LAK on r2SCAN geometries gives an In atom (neighbours O at 2.07, 2.13, 2.21, 2.29, 2.39 and 2.51 Å; nearest metal Ga at 3.08 Å; 4.06 Å from the defect) at an O vacancy (charge +1; the missing O was bonded to 2 In and 1 Ga; nearest metals Ga at 1.3 Å, In at 2.3 Å, In at 3.0 Å, Zn at 3.1 Å and Zn at 3.6 Å) in amorphous InGaZnO4 (cooled at 270 K/ps) (remark: not checked against measurements; a learned potential made the glass; it may ionize in a larger cell; the isotropic part lacks core polarization; this form is never the stable one in HSE06) an A$_{iso}$(¹¹⁵In) of 194 MHz, a ¹¹⁵In A-tensor principal value (smallest by absolute value) of 191 MHz, a ¹¹⁵In hyperfine interaction along the principal axis of second-strongest coupling of 192 MHz and a ¹¹⁵In hyperfine coupling tensor principal component (largest in magnitude) of 198 MHz.